First-principles data

SbB3O6 in C2, #5
functional: r²SCAN
low-frequency dielectric constant: 10

niobium tin carbide MAX phase
functional: r²SCAN
square root of the Fermi-surface average of v_F²: 6.66 10⁵ m/s

Tl3NbSe4 in I-43m, start: r²SCAN
functional: GW (G0W0@r2SCAN)
calculated bandgap: 3.0 eV

CoZrScSi2 in C2/m, #12
functional: Meep, on r2SCAN
polarization extinction ratio (PER) of the wire grid at 248 nm: 33.0 dB
pass-axis transmittance of the wire grid at 248 nm: 44 %

Sr3Ag2 in R-3
functional: r2SCAN+rVV10
crystallographic density D_x: 4.55 g cm⁻³
energy relative to competing phases: -2 meV per atom
atomization energy per atom: 2.65 eV/atom
electronic density of states at the Fermi level N(E_F): 0.65 per eV per atom

BiRhTe in P213, start: HSE06, carriers: holes
functional: G0W0@HSE06
single-shot GW effective mass of holes in the lightest direction: 0.37 m_0
G0W0 hole effective mass along the heaviest direction: 0.37 m_0
assured G0W0 hole DOS effective mass: 1.22 m_0
G₀W₀ valence-band complexity factor: 6.0
assured N_v*K* for holes from single-shot GW: 6.0

NdTaO4 in P21/c
functional: HSE06
remark: 4f moments left out
net spin moment: 0.0 Bohr magnetons per atom

Bi4Te2Se in R-3m, #166
functional: LDA
bulk modulus: 46 GPa